Computed values

Compound & System & Theory & Remark & Shortest C-Ir distance (adsorbate C, surface Ir) [Å] & Shortest O-Ir distance (adsorbate O, surface Ir) [Å] & d_max(C-H) within the adsorbate [Å] & C-O bond length of the adsorbed species [Å] & O-H bond length of the adsorbed species [Å] \\
\hline
CH2OH adsorbed on Ir(111) precovered with 7.8 Cl per nm² & 1.03 nm² cell & rev-vdW-DF2 & the layer rearranges into a higher form than its reference, and a lower one may exist; the search may have missed a lower arrangement of the layer & 2.10 & 2.15 & 1.10 & 1.47 & 1.01 \\